PET-OMat-S (machine-learned potential) run on YSc₂In₂N₅ (I4mm) finished: E_f = -0.98 eV atom⁻¹
r²SCAN run on PbHg₂SeTe₂ (Cm) finished: E_f = -0.28 eV atom⁻¹
LDA run on Zn2SeTe (Pmn21) (remark: doubtful: it includes the strain energy of another functional's geometry) finished: E_f = -0.50 eV atom⁻¹
GGA-PBE run on ScAg₂Al (Fm-3m) (remark: doubtful: it includes the strain energy of another functional's geometry) finished: E_f = -0.34 eV atom⁻¹
PET-OMat-S (machine-learned potential) run on HfZrTi2Ge2Si6 (C2) finished: E_f = -0.47 eV atom⁻¹
optB86b-vdW run on TiSnSSe₃ (Cm), nanosheet, layer number N = 1 finished: E_f = -0.68 eV atom⁻¹
GGA-PBEsol run on cadmium germanium nitride (CdGeN₂) (P3m1) finished: E_f = 0.23 eV atom⁻¹
SevenNet-l3i5 (machine-learned potential) run on InGa₄As₅ (Imm2) finished: E_f = -0.32 eV atom⁻¹
rVV10 run on Sn₄SeS₇ (P3m1) finished: E_f = -0.47 eV atom⁻¹
r²SCAN run on Lu₂TaNbO₈ (P2) finished: E_f = -3.51 eV atom⁻¹
GGA-PBE run on TiNiGe (Pnma) finished: E_f = -0.68 eV atom⁻¹
GGA-PBE run on corundum-type diindium trioxide finished: E_f = -1.55 eV atom⁻¹; vs lab value: formation enthalpy -925.92 kJ/mol (α, 298 K)
PET-MAD-S 1.6 (machine-learned potential) run on Hf2Ta3C5 (Immm) finished: E_f = -0.91 eV atom⁻¹
GGA-PBE run on Mg₆Zn₃CdO₁₀ (Pm) finished: E_f = -2.07 eV atom⁻¹
GGA-PBE run on Hf₄Ti₂SiGeO₁₆ (Pmmm) finished: E_f = -2.90 eV atom⁻¹
WC run on FeNiZnSn (P4mm) (remark: doubtful: it includes the strain energy of another functional's geometry) finished: E_f = 0.09 eV atom⁻¹